Within DFT-r2SCAN, RbKCl2F2 [I4mm] is found to have a NN Cl–Cl separation of 2.09 Å, a minimum chlorine–fluorine bond distance d_min of 2.31 Å, a minimum potassium–fluorine bond distance d_min of 2.58 Å and a minimum rubidium–fluorine bond distance d_min of 2.77 Å.
Within DFT-r2SCAN, BaIn2F8 [C2/m, No. 12] is found to have a minimum indium–fluorine bond distance d_min of 2.17 Å and a minimum barium–fluorine bond distance d_min of 2.70 Å.
Within DFT-r2SCAN, Ca2Pt2InSn3 [Cm] is found to have an imaginary dielectric function ε_2 (interband only) at 0.5 eV of 38, an imaginary dielectric function ε_2 (interband only) at 0.75 eV of 29, an imaginary dielectric function ε_2 (interband only) at 1 eV of 26, an imaginary dielectric function ε_2 (interband only) at 1.25 eV of 22, an imaginary dielectric function ε_2 (interband only) at 1.5 eV of 19 and an imaginary dielectric function ε_2 (interband only) at 2 eV of 19.
Within DFT-HSE06, Hg5O4Br2 [Ibam, No. 72] is found to have a computed E_g (direct) of 1.16 eV, a computed E_g^SOC of 1.08 eV and a computed lowest direct energy gap with spin–orbit effects of 1.13 eV.